With DFT-PBEsol, we obtain for rutile-type silicon(IV) oxide(100) (10.5 Å thick film) an ionization potential of 8.6 eV. In experiments on SiO2 (amorphous), the ionisation energy is 9.4 eV.

Calculations on trigonal BeCdZn2S4 (space group P3m1) with DFT-HSE06 yield a computed widest gap near the Fermi level of 2.988 eV and a computed gap between filled and empty levels of 2.988 eV.

Calculations on MnP-type nickel monosilicide(001) (space group Pnma) (5.5 Å thick film) with RPBE (remark: doubtful: it includes the strain energy of another functional's geometry) yield a surface energy of 1.7 J/m².

Calculations on cubic ordered PbTe0.25S0.75 (space group Pm-3m) with revTPSS (remark: doubtful: the cell and its end members may not have kept one structure) yield an energy of mixing from PbTe and PbS in the Fm-3m structure of 73.27 meV/atom.

Calculations on trigonal PbSbAsO6 (space group P312) with DFT (LDA) yield a mean electron effective mass of 0.36 electron masses.

With rigid-ion Morse (force field), we obtain for MgZnSiO4 (space group C2/m) a shear modulus (Hill average) of 49.52 GPa, a Young's modulus (Hill average) of 130.0 GPa, a highest zone-centre vibration of the computed cell of 889.6 cm⁻¹, a Poisson's ratio (Hill average) of 0.313, a longitudinal speed of sound in a polycrystal of 6.676 km/s and a transverse speed of sound in a polycrystal of 3.485 km/s.

Calculations on monoclinic Pd2Sb2TeSe (space group P2_1) with DFT-r2SCAN yield a mean distance from Se to its 4 nearest neighbours of 2.702 Å and a mean distance from Te to its 4 nearest neighbours of 2.754 Å.

With DFT-PBEsol, we obtain for a (11-20) film of InGaN2 (about 8 Å thick (on the ordered crystal's own axes), with Sc for the outermost In) an electron affinity of 2.5 eV.

Calculations on the point defect As_O (site 3 of 6) in orthorhombic ordered Ta1.5Nb0.5O5 (space group Amm2) (1-in-20 replacement) with DFT-PBE yield a net spin moment of the cell of 1 μB and a largest spin moment on one atom of 0.350 μB.

With SCAN, we obtain for anti-CdCl2-type cesium monoxide(11-20) (space group R-3m) (10.3 Å thick film) an electron affinity of 1.1 eV. Measurements on Cs2O (R-3m) find an electron affinity of 0.6 eV (n-type).

With LAK, we obtain for the point defect Se_N (site 4 of 6) in trigonal InAl2N3 (space group P3m1) (1-in-18 replacement) (remark: doubtful) a net spin moment of the cell of 0.125 μB and a largest spin moment on one atom of 0.007 μB.

With DFT-r2SCAN, we obtain for orthorhombic VWN2 (space group Imm2) a computed band gap of 0.0 eV.

Calculations on the (111) face of cubic SrH2 (strontium dihydride) (space group Fm-3m) (10.2 Å thick film) with DFT (LDA) yield an ionization potential of 4.3 eV.

Calculations on a neutral Sn vacancy in SnSi5 (space group P21/m) (24-atom cell) with DFT-r2SCAN yield a computed gap between filled and empty levels of 0.000 eV.

With DFT-PBE, we obtain for the point defect Rb_Cs in monoclinic caesium hydrogen sulfate (1-in-4 replacement) a computed widest gap near the Fermi level of 5.358 eV and a computed gap between filled and empty levels of 5.358 eV.

Calculations on a neutral F interstitial in rutile TiO2 (space group P42/mnm) (24-atom cell, O-rich) with RPBE (remark: doubtful: it includes the strain energy of another functional's geometry) yield a formation energy of 1.8 eV.

With DFT-PBEsol, we obtain for L12 LaPb3 a formation energy of -0.5 eV per atom. Experimentally, it has a formation enthalpy of -49.18 kcal/mol (AuCu3 type, 298 K, DTA).

Calculations on a sheet of WMoS2Se2 (space group Cm) (2 layers) with PBE+D3(BJ) yield a cleavage energy of 0.6 J/m².

Calculations on the point defect B_C (next to 4 Hf, 1 Nb and 1 Ta) in tetragonal HfTaNbC3 (space group I4mm) (B doping level: 6.67%) with DFT-PBE yield a lattice constant a of 3.214 Å, a lattice constant c of 13.60 Å, a mean distance from the doped site to its 6 nearest neighbours of 2.291 Å and a change in volume per atom of 0.603 %.

Calculations on monoclinic ordered PtS0.25Se1.75 (space group Pm) with DFT-PBEsol yield a density of states within about 0.4 eV of the Fermi level of 0.224 states/eV per atom.

Calculations on tetragonal Ga4AlPAs4(100) (space group I-4m2) (6.0 Å thick film) with PBE+D3 yield an electron affinity of 4.6 eV.

With DFT-HSE06, we obtain for trigonal HfSSe (space group P3m1) a computed widest gap near the Fermi level of 0.879 eV and a computed gap between filled and empty levels of 0.879 eV.

Calculations on the point defect Zr_Ti (next to 4 C and 2 N) in cubic Ti4C3N (space group Pm-3m) (1-in-16 replacement) with DFT (LDA) (remark: doubtful: it includes the strain energy of another functional's geometry) yield a substitution energy of 0.6 eV.

Calculations on monoclinic NbWSe4 (space group Pm) with DFT (LDA) yield a density of states within about 0.4 eV of the Fermi level of 0.454 states/eV per atom.